EV93 gives the Sr-Mg-Bi compound Sr2MgBi2 (No. 36) an electron effective mass of 0.08 m_e.
r2SCAN+rVV10 predicts that ordered TlI0.5Cl0.5 (No. 38) has an electron effective mass of 0.36 m_e.
r2SCAN gives Zn3MgS2Te2 (No. 160) an electron effective mass of 0.18 m_e.
HISS predicts that ZnCu2SiSe2Te2 (No. 42) has an electron effective mass of 0.25 m_e.